Computed values

compound & symmetry & case & method & remark & result \\
\hline
Cd2Zn3S2Se3 & Imm2 & -2.25% uniaxial strain along [010], other dimensions held & r2SCAN & - & E(ε) − E(0) 3.923 meV/atom; uniaxial stress (tension positive) -2.402 GPa \\
YTeBr & No. 59 & +2% (001) biaxial strain & r2SCAN+rVV10 & - & E(ε) − E(0) 7.399 meV/atom; mean in-plane stress (negative in compression) 1.665 GPa \\
InS & Pnnm & -1.5% biaxial strain in the (010) plane & PBEsol & doubtful: it relaxed to a cell whose proportions differ from the given one's by over 8% & E(ε) − E(0) 1.993 meV/atom; mean in-plane stress (negative in compression) -0.933 GPa \\
2H-SiC & P63mc & +2.4% uniaxial strain along [1-100], other dimensions held & Tersoff (force field) & - & E(ε) − E(0) 8.820 meV/atom; uniaxial stress (tension positive) 11.22 GPa \\
AlInCu2S4 & No. 121 & -4.5% strain along [001], no Poisson relaxation & mBEEF & - & E(ε) − E(0) 14.97 meV/atom; uniaxial stress (tension positive) -4.687 GPa \\
LT-PtTiGe & - & +1.5% (110) biaxial strain & optB86b-vdW & - & E(ε) − E(0) 6.162 meV/atom; mean in-plane stress (negative in compression) 3.644 GPa \\
Mg3TaN3 & Cmcm & -1% biaxial strain in the (100) plane & MACE-MPA-0 (machine-learned potential) & - & E(ε) − E(0) 0.884 meV/atom; mean in-plane stress (negative in compression) -1.097 GPa \\
β-cristobalite SiO2 & No. 122 & -0.8% (001) biaxial strain & PBEsol & - & E(ε) − E(0) 0.315 meV/atom; mean in-plane stress (negative in compression) -0.317 GPa \\
YLa2Mg & No. 99 & -1.6% (001) biaxial strain & MACE-MPA-0 (machine-learned potential) & - & E(ε) − E(0) 1.132 meV/atom; mean in-plane stress (negative in compression) -0.335 GPa \\
CdGa2O4 & P-42m & +1.2% biaxial strain in the (001) plane & GFN1-xTB (tight binding) & - & E(ε) − E(0) 1.281 meV/atom; mean in-plane stress (negative in compression) 1.140 GPa \\
Cd3Mg2Te5 & No. 160 & -3% (10-10) biaxial strain & PBEsol & - & E(ε) − E(0) 10.94 meV/atom; mean in-plane stress (negative in compression) -1.718 GPa \\
InAlPAs & P3m1 & +3% shear strain between [1-100] and [0001] & PET-MAD-S 1.6 (machine-learned potential) & - & E(ε) − E(0) 1.771 meV/atom; shear stress τ 0.816 GPa \\